DFT results

| formula | symmetry | case | functional | remark | result |
|---|---|---|---|---|---|
| trigonal La2YTiO6 | No. 156 | - | SevenNet-l3i5 (machine-learned potential) | without LO-TO splitting | highest-frequency Γ mode without LO–TO splitting 568 cm-1 |
| orthorhombic NbCo2Ni | No. 25 | - | GGA-PBE | - | theoretical density 8.924 g cm⁻³; mean nearest-neighbor separation 2.464 Å; a-axis length 2.676 Å; unit cell dimension b 3.571 Å; c-axis lattice parameter 5.247 Å; mean Nb-site bond distance (CN = 12) 2.649 Å |
| hexagonal Ag3ClBr2 | No. 187 | - | GGA-PBE | - | electron effective mass 0.19 m_e |
| FeCd13 | C2/m | -3% uniaxial strain along [010] | PET-OMat-S (machine-learned potential) | - | energy relative to the unstrained structure 0.898 meV/atom; tension-positive uniaxial stress -0.397 GPa |